Simulation summary

[r2SCAN shifted to the HSE06 gap] Ac1 F7 Rh1 (P2₁, no. 4): refractive index n (λ → ∞) = 1.64, high-frequency dielectric constant = 2.70, index of refraction n for 589 nm light = 1.68, static electronic birefringence = 0.060, 589 nm birefringence = 0.072, direct absorption edge (α = 1 μm⁻¹) = 2.52 eV
[r2SCAN shifted to the HSE06 gap + SOC] Bi1 F3 (Cmcm, no. 63): refractive index n (λ → ∞) = 1.88, high-frequency dielectric constant = 3.52, index of refraction n for 589 nm light = 1.92, static electronic birefringence = 0.045, 589 nm birefringence = 0.045, Abbe number = 33; vs measured: Bi1 F3 (cubic, Fm-3m): refractive index = 1.74 (at 589 nm)